DFT-r2SCAN gives Pb on Si's site at the 90° Shockley partial in cubic Si (space group Fd-3m) (Burgers vector 1/6⟨112⟩, line along ⟨110⟩, glide plane (111), core structure: glide set, with the double-period reconstruction, one defect per 15.4 Å of line) a distance between lead and its closest atom in the bulk, charge 0 of 2.58 Å, a Lowdin charge of Pb, bulk defect in charge state 0 of 0.08 e and a defect-induced volume change upon relaxation in the bulk, charge 0 of 14.3 Å3.
DFT-r2SCAN predicts that an extra Pb atom in porous organosilicate dielectric (SiCOH) with 2 CH3 : 3 Si (charge state q = +1, lowest-energy site per supercell, averaged over supercells) (remark: this method missed its lab check; the glass is a bond-switching model) has a nearest-neighbor distance of Pb of 2.56 Å.